Calculated properties

Cu6Li19Cl17 in Cmmm was studied in optB86b-vdW, where its density ρ equals 2.75 g cm⁻³, its energy above the lowest-energy combination of other phases equals 36 meV per atom and its density of states at the Fermi level equals 0.08 per eV per atom.
Within r2SCAN meta-GGA, CoReP2 in P6_3/mmc is found to have a density ρ of 9.91 g cm⁻³, an energy above the lowest-energy combination of other phases of 79 meV per atom, a cohesive energy Ec of 5.13 eV atom⁻¹ and a density of states at the Fermi level of 0.43 per eV per atom.
Within r2SCAN meta-GGA, Sn3Mg5Sr in P4/mmm is found to have a density ρ of 4.04 g cm⁻³, a cohesive energy Ec of 2.56 eV atom⁻¹ and a density of states at the Fermi level of 0.263 per eV per atom.
Sn2NaAs2 in P6_3/mmc was studied in r2SCAN+rVV10, where its density ρ equals 5.29 g cm⁻³, its cohesive energy Ec equals 3.15 eV atom⁻¹ and its density of states at the Fermi level equals 0.279 per eV per atom.
PdNb2Se5 in C2/m was studied in r2SCAN+rVV10, where its density ρ equals 6.74 g cm⁻³, its energy above the lowest-energy combination of other phases equals 4 meV per atom, its cohesive energy Ec equals 4.80 eV atom⁻¹ and its density of states at the Fermi level equals 0.30 per eV per atom.
BiSn2PdBa in I4mm was studied in r2SCAN meta-GGA, where its density ρ equals 7.99 g cm⁻³, its cohesive energy Ec equals 3.62 eV atom⁻¹ and its density of states at the Fermi level equals 0.217 per eV per atom.
Within r2SCAN meta-GGA, Au3Cu2Ca in P6/mmm is found to have a density ρ of 11.37 g cm⁻³, an energy above the lowest-energy combination of other phases of 65 meV per atom, a cohesive energy Ec of 3.70 eV atom⁻¹ and a density of states at the Fermi level of 0.40 per eV per atom.
Within r2SCAN meta-GGA, Pb2GeF6 in P31m is found to have a density ρ of 6.92 g cm⁻³, an energy above the lowest-energy combination of other phases of 73 meV per atom and a cohesive energy Ec of 4.04 eV atom⁻¹.
Within r2SCAN+rVV10, In4Sn in R-3m is found to have a density ρ of 7.38 g cm⁻³, a cohesive energy Ec of 2.76 eV atom⁻¹ and a density of states at the Fermi level of 0.45 per eV per atom.
Within r2SCAN meta-GGA, AlMg4PS4 in I-4 is found to have a density ρ of 2.10 g cm⁻³, an energy above the lowest-energy combination of other phases of 158 meV per atom and a cohesive energy Ec of 3.90 eV atom⁻¹.
Within r2SCAN+rVV10, KI2Cl in P2/m is found to have a density ρ of 3.42 g cm⁻³ and a cohesive energy Ec of 2.37 eV atom⁻¹.
Within r2SCAN+rVV10, NaGeNS in Pmn2_1 is found to have a density ρ of 3.61 g cm⁻³, an energy above the lowest-energy combination of other phases of 102 meV per atom and a cohesive energy Ec of 3.90 eV atom⁻¹.
Within r2SCAN+rVV10, potassium hexabromopalladate(IV) in I4/m is found to have a density ρ of 4.21 g cm⁻³ and a cohesive energy Ec of 2.80 eV atom⁻¹.
Within r2SCAN meta-GGA, WLiNaO4 in Pnma is found to have a density ρ of 5.84 g cm⁻³ and a cohesive energy Ec of 5.40 eV atom⁻¹.
Cs3AlGe2O7 in C2/c was studied in r2SCAN+rVV10, where its density ρ equals 4.54 g cm⁻³, its energy above the lowest-energy combination of other phases equals -24 meV per atom and its cohesive energy Ec equals 4.91 eV atom⁻¹.
Within r2SCAN+rVV10, zirconium monochloride in P-3m1 is found to have a density ρ of 4.75 g cm⁻³, an energy above the lowest-energy combination of other phases of 74 meV per atom, a cohesive energy Ec of 5.16 eV atom⁻¹ and a density of states at the Fermi level of 0.40 per eV per atom.
Within r2SCAN meta-GGA, TaNiP in Pnma is found to have a density ρ of 11.76 g cm⁻³, an energy above the lowest-energy combination of other phases of 0 meV per atom, a cohesive energy Ec of 6.14 eV atom⁻¹ and a density of states at the Fermi level of 0.13 per eV per atom.
Within r2SCAN meta-GGA, Ti3ZnN2 in P-3m1 is found to have a density ρ of 5.57 g cm⁻³, an energy above the lowest-energy combination of other phases of 45 meV per atom, a cohesive energy Ec of 5.59 eV atom⁻¹ and a density of states at the Fermi level of 0.42 per eV per atom.
calcium bromide in R-3m was studied in r2SCAN+rVV10, where its density ρ equals 3.44 g cm⁻³, its energy above the lowest-energy combination of other phases equals -858 meV per atom and its cohesive energy Ec equals 4.02 eV atom⁻¹. When CaBr2 (Pnnm) is measured, the density is 3.35 g/cm³ (298 K) and the cohesive energy is 3.76 eV per atom (heats of formation).
Within r2SCAN meta-GGA, Nb2Hf2C3 in R-3m is found to have a density ρ of 10.41 g cm⁻³, a cohesive energy Ec of 7.78 eV atom⁻¹ and a density of states at the Fermi level of 0.242 per eV per atom.
Tl3NbO4 in P63 was studied in r2SCAN meta-GGA, where its density ρ equals 6.48 g cm⁻³, its energy above the lowest-energy combination of other phases equals -28 meV per atom and its cohesive energy Ec equals 4.74 eV atom⁻¹.
In4Te4SeS in P3m1 was studied in r2SCAN+rVV10, where its density ρ equals 5.65 g cm⁻³, its energy above the lowest-energy combination of other phases equals 34 meV per atom and its cohesive energy Ec equals 3.12 eV atom⁻¹.
In4PtSr in Cmcm was studied in r2SCAN meta-GGA, where its density ρ equals 8.34 g cm⁻³, its energy above the lowest-energy combination of other phases equals -1 meV per atom, its cohesive energy Ec equals 3.46 eV atom⁻¹ and its density of states at the Fermi level equals 0.32 per eV per atom.
Within r2SCAN meta-GGA, perovskite strontium molybdate(IV) in Pm-3m is found to have a density ρ of 6.07 g cm⁻³, an energy above the lowest-energy combination of other phases of -7 meV per atom, a cohesive energy Ec of 5.83 eV atom⁻¹ and a density of states at the Fermi level of 0.28 per eV per atom. Experimentally, it has a density of 6.127 g/cm³ (cubic perovskite, theoretical density).
Within DFT-LDA, BaHgAs in P-6m2 is found to have a density ρ of 8.13 g cm⁻³ and a density of states at the Fermi level of 1.14 per eV per atom.
Within r2SCAN+rVV10, copper monotelluride in P-3m1 is found to have a density ρ of 6.77 g cm⁻³, a cohesive energy Ec of 3.38 eV atom⁻¹ and a density of states at the Fermi level of 0.524 per eV per atom. As measured, CuTe (Pmmn) has a cohesive energy of 578 kJ/mol (heats of formation). As measured, CuTe (orthorhombic, Pmmn) has a density of 7.09 g/cm³ (298 K).
Within r2SCAN meta-GGA, Al3Ga2OsTh3 in P-62m is found to have a density ρ of 9.35 g cm⁻³, an energy above the lowest-energy combination of other phases of -18 meV per atom, a cohesive energy Ec of 5.35 eV atom⁻¹ and a density of states at the Fermi level of 0.39 per eV per atom.
Within r2SCAN+rVV10, MgLi2I4 in Pmn2_1 is found to have a density ρ of 3.64 g cm⁻³ and a cohesive energy Ec of 2.82 eV atom⁻¹.
strontium nitride fluoride in R-3m was studied in r2SCAN+rVV10, where its density ρ equals 4.67 g cm⁻³, its energy above the lowest-energy combination of other phases equals -67 meV per atom and its cohesive energy Ec equals 4.52 eV atom⁻¹.
CuCsO in Imma was studied in r2SCAN+rVV10, where its density ρ equals 3.96 g cm⁻³ and its cohesive energy Ec equals 3.59 eV atom⁻¹.
NaAgNb2O6 in R3 was studied in r2SCAN meta-GGA, where its density ρ equals 5.64 g cm⁻³, its energy above the lowest-energy combination of other phases equals 9 meV per atom and its cohesive energy Ec equals 5.79 eV atom⁻¹.
AlZnMg in Amm2 was studied in r2SCAN meta-GGA, where its density ρ equals 3.76 g cm⁻³, its energy above the lowest-energy combination of other phases equals 11 meV per atom, its cohesive energy Ec equals 2.34 eV atom⁻¹ and its density of states at the Fermi level equals 0.34 per eV per atom.